{"formula": "tetragonal Au2Cs3Br", "sg": "P4/mmm", "xc": "PET-OMat-S (machine-learned potential)", "cell volume per atom [Å³ per atom]": 42.2}